Computed values

Task: estimate the r2SCAN+U+rVV10 result for monoclinic MnAgTlBr₅ [C2/c, No. 15].
Answer: magnetic moment 0.50 μB/atom

Task: estimate the r2SCAN result for tetragonal Ga₅Ni₄Co [P4/mmm, No. 123].
Answer: magnetic moment 0.08 μB/atom

Q: What does r2SCAN give for orthorhombic RhMnAs₂ [Pmc2₁, No. 26]?
A: The magnetic moment is 0.00 μB/atom.

Task: estimate the r2SCAN result for tetragonal Cu₂BiLiF₈ [I422, No. 97].
Answer: magnetic moment 0.00 μB/atom

Task: estimate the r2SCAN result for Eu3P3N7 [P2/c].
Answer: magnetic moment 1.62 μB/atom

Q: What does r2SCAN give for rhombohedral PdMnTi₂Sb₂ [R3m, No. 160]?
A: The magnetic moment is 0.00 μB/atom.

Task: estimate the r2SCAN result for orthorhombic PtY₂ [Cmc2₁, No. 36].
Answer: magnetic moment 0.00 μB/atom

Q: What does r2SCAN+U give for rhombohedral SnNpCl₆ [R-3, No. 148]?
A: The magnetic moment is 0.38 μB/atom.

Q: What does r2SCAN+rVV10 give for monoclinic ZrCr₂Te₄ [C2/m, No. 12]?
A: The magnetic moment is 1.10 μB/atom.

Task: estimate the r2SCAN+U result for monoclinic Ta₂CrO₅N [Pc, No. 7].
Answer: magnetic moment 0.00 μB/atom

Task: estimate the r2SCAN+rVV10 result for orthorhombic AlCeBa₂S₅ [Cmc2₁, No. 36].
Answer: magnetic moment 0.00 μB/atom

Q: What does r2SCAN+rVV10 give for trigonal Nb₃Se₂S₄ [P3m1, No. 156]?
A: The magnetic moment is 0.28 μB/atom.